Crystal	Space group	Case	Theory	Remark	Result
Al-substituted Pbca Hf0.5Zr0.5O2 (antipolar orthorhombic), Al/(all cations) = 6.25%, compensating O vacancy site fraction = 1.56%	-	lattice-matched to the polar phase's (111) plane under -1% biaxial strain, own minimum-energy orientation, cation disorder from a single Hf15Zr15Al2O63 SQS	HSE06 on r²SCAN+rVV10 geometries	not checked against measurements	ΔE relative to the polar Pca2_1 film 8.6 meV per formula unit
Si2N2O	Cmc21	pair made of H at an interstitial site and H at an interstitial site, charge 0, Cs symmetry, local vibrational mode: the only one, mainly a stretch of H-H	RPBE at r²SCAN's lattice	-	harmonic frequency 4486 cm⁻¹
HfZrO4	Pc	Mg on Hf's site next to interstitial H, an ordered alloy, in its lowest form at each charge	HSE06 hybrid DFT	the pair may not be bound; not checked against measurements	variation in defect formation energy with Fermi level at the top of the valence band, charge state -3, isotropic volume change of -1.5% 129 meV; variation in defect formation energy with Fermi level at the top of the valence band, charge state -3, isotropic volume change of +1.5% -122 meV; change in defect formation energy at -2% biaxial strain in the (001) plane for charge state -3, with the Fermi level at the VBM 19 meV; change in defect formation energy at +2% biaxial strain in the (001) plane for charge state -3, with the Fermi level at the VBM -108 meV; formation energy relative to the unstrained crystal at -1% strain under [100] uniaxial stress, charge -3, Fermi energy at the valence band edge -71 meV; formation energy relative to the unstrained crystal at +1% strain under [100] uniaxial stress, charge -3, Fermi energy at the valence band edge 56 meV
solid Zr(C14H18Si2)(NEt2)2 (C14H18Si2 has SMILES C[Si]1(C)c2ccc[c-]2[Si](C)(C)c2ccc[c-]21)	-	molecular solid, P21/c, 4 f.u. per primitive cell	r²SCAN-D4//rev-vdW-DF2	the same calculation in rev-vdW-DF2 missed its lab check on differences between like compounds	electronic sublimation energy (no vibrational corrections) 125.3 kJ/mol; heat of sublimation at 298 K (approximated as static energy − 2RT) 120.3 kJ/mol; dispersion component (D4) of the static energy of sublimation 91.7 kJ/mol
Rh(111) with adsorbed BHCl	-	-	r²SCAN+rVV10//rev-vdW-DF2	the same calculation in rev-vdW-DF2 missed its lab check; the slab's lower magnetic state isn't used	ΔEf (vs. BH3(g), HCl(g), H2(g)) -2.66 eV
gas-phase bond fission of AlH2F yielding AlH2 + F	-	-	CCSD(T)//ωB97X-D3(BJ)	not checked against measurements	D_0 6.84 eV
gaseous RuHCl3	-	name: trichlorohydridoruthenium	ωB97X-D3(BJ)	a ground state's spin is unsure	R_Ru–H 1.516 angstrom; centre-to-ligand Ru–Cl distance 2.156 angstrom; ∠Cl–Ru–Cl 118 deg; ∠Cl–Ru–H 97 deg
one adsorbed Ir atom at an A-type step (square microfacet) of Ir(111) with an alternating Ir–Ru step edge	-	-	transition-state theory on r²SCAN+rVV10 with PBEsol's prefactor	this method missed its lab check on barriers; the slab's magnetism may be an artefact; the added element's arrangement is assumed; the prefactor is assumed, and may be tenfold off	exchange rate per path for step descent at 25 °C 2.1e+09 s⁻¹; exchange rate per path for step descent at 100 °C 9.1e+09 s⁻¹; exchange rate per path for step descent at 250 °C 4.8e+10 s⁻¹; exchange rate per path for step descent at 400 °C 1.2e+11 s⁻¹
amorphous HfO2 with 6.7 OH per nm²	-	(cyclopentadienyl)tris(dimethylamido)hafnium adsorbed on a full inhibitor layer of ethanol (bound by EtOH + OH* → C2H5O* + H2O; 5.9 per nm²), 1.19 nm² cell, gas at 10 Pa	transition-state theory on rev-vdW-DF2//r²SCAN+rVV10	not checked against measurements; one patch of a glass that a learned potential made; with estimated vibrations	log10(θ) at adsorption-desorption equilibrium for the intact molecule, 250 °C, reactions ignored -9.4
TiI4 adsorbed on bare TiN(100)	-	coverage 0.86 per nm², intact	vdW-DF2	the same calculation in r2SCAN+rVV10 missed its lab check	binding energy to the surface (negative if bound) -2.98 eV
amorphous SiO2 with 4.1 OH per nm²	-	band of the O-H stretch of hydrogen-bonded OH bonded to Si (the highest in wavenumber of 3 such; one mode per cell) at the reacting site after the step O-H* + Hf(NEtMe)4 → O-Hf(NEtMe)3* + HNEtMe, 1.5 nm² cell	r²SCAN+rVV10	one small patch, and a learned potential made the glass; the product may have lower forms	⟨d⟩ of the stretching bonds 0.981 angstrom; Cartesian force constant of the bonded pair projected onto the bond axis 40.4 eV/Å²; H-bond contact distance between H and O 1.80 angstrom
reaction Ru(cyclo[C(CH2CH2)CHCHCHCH])(EtCp)* → Ru(EtCp)* + cyclo[C(CH2CH2)CHCHCHCH]* on Ru(10-11)	-	-	harmonic transition-state theory on r²SCAN+rVV10//rev-vdW-DF2	the same calculation in rev-vdW-DF2 missed its lab check on barriers	log10 k_fwd (s⁻¹) at 200 °C 10.1; log10 k_fwd (s⁻¹) at 300 °C 10.7; log10 k_fwd (s⁻¹) at 400 °C 11.0; log10(k_rev/s⁻¹) at 300 °C, per site at unit coverages 3.2
amorphous InGaZnO4 with 6.9 OH groups/nm²	-	surface O atom (bonded to H and Ga, and to Hf of the adsorbate; 0.7 Å below the adsorbate-free surface's top heavy atom) beside intact adsorbed HfCl4, θ = 0.86 nm⁻²	r²SCAN on r²SCAN+rVV10 geometries	one small patch, and a learned potential made the glass; the surface is metastable, as it has a lower form; a bond of the surface opens	net Bader charge of the oxygen atom in the ground state -1.35 e; net Bader charge of the core-ionized oxygen atom, core-hole charge included -0.84 e
gaseous Si(CH2SiMe3)Cl3	-	name: trichloro(trimethylsilylmethyl)silane	ωB97M-V//ωB97X-D3(BJ)	-	C 2p contribution to the orbital from which the electron is removed in vertical ionisation 62 %; Cl 3p contribution to the orbital from which the electron is removed in vertical ionisation 14 %; Si 3p contribution to the orbital from which the electron is removed in vertical ionisation 13 %; H 1s contribution to the orbital from which the electron is removed in vertical ionisation 6 %; root-mean-square orbital radius r_rms of the electron removed by vertical ionization 2.4 angstrom
atomic Cl adsorbed on Si/Ti-terminated Ti5Si3(0001)	-	-	detailed balance with unit sticking on r²SCAN+rVV10//rev-vdW-DF2	the same calculation in rev-vdW-DF2 missed its lab check on binding energies; run without spin, with rev-vdW-DF2's change with spin added; the program warned about an electronic state	log10 of the desorption rate constant in s⁻¹ at 200 °C -40.5; log10 of the desorption rate constant in s⁻¹ at 300 °C -30.9; log10 of the desorption rate constant in s⁻¹ at 400 °C -24.1
HBr on Al-terminated gamma-TiAl(110)	-	-	detailed balance with unit sticking on r²SCAN+rVV10//rev-vdW-DF2	the same calculation in rev-vdW-DF2 missed its lab check on binding energies; the slab's lower magnetic state isn't used	log10 of the desorption rate constant in s⁻¹ at 200 °C 11.6; log10 of the desorption rate constant in s⁻¹ at 300 °C 12.0; log10 of the desorption rate constant in s⁻¹ at 400 °C 12.3
W5Si3	I4/mcm	W-rich by 0.2 at.%	RPBE + dilute-defect thermodynamics	the same calculation in r2SCAN missed its lab check on diffusion in compounds; a lower path may exist	total effective activation energy Qc for diffusion parallel to the c axis by the Si antisite/vacancy defect pair at 300 °C, sum of formation and migration terms 5.76 eV; total effective activation energy Qc for diffusion parallel to the c axis by the W antisite/vacancy defect pair at 300 °C, sum of formation and migration terms 3.60 eV; effective diffusion activation energy, interstitial W, c direction, 300 °C, including formation and migration contributions 6.80 eV
hydroxylated (0001) surface of α-Al2O3 at a bridging OH coverage of 15.3 nm⁻²	-	band of the skeletal bend at CH bonded to two C and Hf (mixed with the skeletal bend at Hf bonded to six C and four O; bend of CH bonded to two C and Hf; the higher in wavenumber of 2 such; one mode per cell) at the reacting site after the step O-H* + Hf(MeCp)2Me(OMe) → O-Hf(MeCp)2(OMe)* + CH4, in-plane cell area of 1.4 nm²	DFT (PBEsol)	not checked against measurements; the product may have lower forms; rough, from few k-points	IR intensity per cell summed over both in-plane directions 5.2 km/mol
pair of neutral As and Xe atoms in vacuum	-	different orbitals for different spins, lowest state found	scalar-relativistic r²SCAN	-	mean-square total spin ⟨S²⟩ at a distance of 2.2 Å 0.76; mean-square total spin ⟨S²⟩ at a distance of 2.4 Å 0.76; mean-square total spin ⟨S²⟩ at a distance of 2.6 Å 3.75; mean-square total spin ⟨S²⟩ at a distance of 2.8 Å 3.75; mean-square total spin ⟨S²⟩ at a distance of 3 Å 3.75; mean-square total spin ⟨S²⟩ at a distance of 3.25 Å 3.75
gas-phase reaction HiPr-amd → CH3CH(CH3)NC(CH3)NC(CH3)CH3 + H2	-	HiPr-amd: N,N'-diisopropylacetamidine	PBE0-D3(BJ)	-	abs(ν_imag) at the TS 1040 cm⁻¹; stretched C-H bond length in the TS geometry (bond breaking) 1.759 angstrom; stretched N-H bond length in the TS geometry (bond breaking) 1.475 angstrom; H···H distance in the TS, forming bond 0.90 angstrom
gas-phase oxidative addition of NH3 to CuCl to form CuH(NH2)Cl	-	-	transition-state theory with Eckart tunneling on ωB97M-V//ωB97X-D3(BJ)	this method missed its lab check on rates; needs a change of spin, so may be far slower; may be far slower at low pressure; the pair may be trapped as a complex; a path in another spin may be far faster	log_10 Pr (reaction probability per collision, triplet path, HPL, 100 °C) -40.9; log_10 Pr (reaction probability per collision, triplet path, HPL, 200 °C) -33.0; log_10 Pr (reaction probability per collision, triplet path, HPL, 300 °C) -27.8; log_10 Pr (reaction probability per collision, triplet path, HPL, 400 °C) -24.0
clean Mo(110) surface	-	O atom (bonded to H and C, and to Mo of the surface) of intact adsorbed HCOOH, θ = 0.89 nm⁻²	PBEsol ΔSCF on r²SCAN+rVV10 geometries	-	O 1s BE (vs. EF, one-point calibration to experiment) 533.25 eV
bare W(110) versus amorphous SiO2 with 4.1 OH per nm²	-	initial uptake of HfCl4 after the inhibitor acetylacetone (enol) (100 Pa; a layer with a one-molecule gap in each cell wherever it stays), precursor at 10 Pa	transition-state theory on optB88-vdW//r²SCAN+rVV10 (no better than guessing on published processes)	r2SCAN+rVV10 missed its lab check on sticking probabilities; first steps on ideal surfaces, not a film's selectivity; one patch of a glass that a learned potential made; the slab has a lower form; this approach missed its lab check on selectivity; uptake on W(110) may be too high	log10(R_W(110)/R_SiO2) for uptake at 150 °C 0.0; log10(R_W(110)/R_SiO2) for uptake at 250 °C 0.0; log10(R_W(110)/R_SiO2) for uptake at 350 °C 0.1
Si	-	Ge at an interstitial site, charge +1, spin 1/2, about C3v symmetry, nucleus: Si with 4 Si at 2.34 to 2.49 Å and 1 Ge at 2.46 Å, 2.46 Å from the atom with the most spin, mean of 3 alike	DD-PBE0 on HSE06 geometries	this charge is never the stable one; probably depends on the cell's size; the isotropic part lacks core polarization	²⁹Si Fermi contact term -29.1 MHz; anisotropic HF interaction constant b for ²⁹Si (defined by A∥ = a + 2b) -2.26 MHz
gas-phase dissociation SiH(OMe)3 → Si(OMe)3 + H	-	-	r²SCAN-D4//ωB97X-D3(BJ)	not checked against measurements	D_0 3.89 eV
gas-phase dissociative ionization e⁻ + AlH2(NHtBu) → AlH(NHtBu) + H⁺ + 2 e⁻	-	-	ωB97M-V//ωB97X-D3(BJ)	not checked against measurements	thermodynamic threshold energy at 0 K 17.17 eV
amorphous InGaZnO_x (In/Ga/Zn molar ratio 5/1/3)	-	14 O atoms (those within 4 Å of the defect) at an O vacancy (charge +2; the missing O was bonded to 1 Ga and 2 Zn; nearest metals Zn at 2.4 Å, Zn at 2.5 Å, Ga at 2.7 Å, In at 2.9 Å and Ga at 3.4 Å)	r2SCAN meta-GGA	not checked against measurements; a learned potential made the glass; without the cell's charged background, about 0.2 eV higher per unit of positive charge	average initial-state O 1s core-level binding energy shift relative to the same atoms in the defect-free structure 0.12 eV
pair of neutral C and Ne atoms in vacuum	-	lowest electronic state found, relative to the separated-atom limit	scalar-relativistic MP2	not checked against measurements	pair potential V(r) at r = 0.3 Å 670.1 eV; pair potential V(r) at r = 0.35 Å 477.7 eV; pair potential V(r) at r = 0.4 Å 342.1 eV; pair potential V(r) at r = 0.45 Å 246.1 eV; pair potential V(r) at r = 0.5 Å 178.4 eV; pair potential V(r) at r = 0.6 Å 96.55 eV
non-crystalline SiO2 layer over a non-crystalline InGaZnO4 underlayer	-	In atom (bonded to 5 O at 1.98 to 2.43 Å; 3.3 Å from the defect's centre; 0.7 Å into the amorphous SiO2 from the interface) at an O vacancy (charge 0; 1.3 Å into the amorphous InGaZnO4 from the interface) in a stack	PBEsol ΔSCF on HSE06 geometries	atoms' shifts narrowly missed their lab check; one small model of the interface; includes a wider rearrangement of the stack	In 3d core-level shift relative to the same atom in the defect-free structure 0.46 eV; In 3d binding-energy shift excluding final-state screening, vs. the same atom with no defect 0.48 eV; In 3d ΔBE, final-state part (with defect minus without, same atom) -0.02 eV
gaseous Cu(acnac)2	-	acnac: 4-methylamino-3-penten-2-onato	PBE0-D3(BJ)	-	dipole moment μ 1.11 D; highest occupied molecular orbital (HOMO) energy -5.61 eV; calculated HOMO-LUMO separation 4.20 eV; vibrational zero-point energy 808.5 kJ/mol; entropy at 298 K and standard pressure 610 J/(mol K); ω of the strongest IR band (harmonic) 1580 cm⁻¹
polar orthorhombic (Pca21) Hf0.5Zr0.5O2 with Ca on 6.25% of the cation sites and compensating vacancies on 3.12% of the O sites	-	(111) film at -2% biaxial strain, one quasi-random Hf15Zr15Ca2O62 cell, single domain, axis 1 the long one and 3 along the polarization as counted from fluorite	r²SCAN+rVV10	not checked against measurements	clamped-film piezoelectric coefficient d33,f along the film normal -4.79 pm/V
second transition state in the aqueous cleavage of the Si-C bond of Si(OH)3-CH2SiH3 (a cluster model of SiC or SiCO) by F⁻	-	4 further explicit waters, etchant at 1 mol/L, associative path; at this point: Si-C breaks and H transfer	B3LYP-D4/C-PCM	-	Si–C(leaving group) distance 2.799 angstrom; imaginary-mode frequency νi (magnitude) 306 cm⁻¹